First-principles data

1. BaAu₂InSn(100) (space group I4̄m2), t_film = 9.3 Å: TM (remark: doubtful: it includes the strain energy of another functional's geometry) surface formation energy 0.8 J/m2
2. Hf₄ZrC₂N₃(110) (space group C2/m), t_film = 9.1 Å: PET-OMAD-S (machine-learned potential) surface formation energy 3.3 J/m2
3. Co₈Mn₃AlGa₄ (space group Pm3̄m): r²SCAN formation enthalpy -0.3 eV per atom
4. ZnIn4P4S (space group R3m), (11-20) surface, 8.2 Å film: PBEsol surface formation energy 0.6 J/m2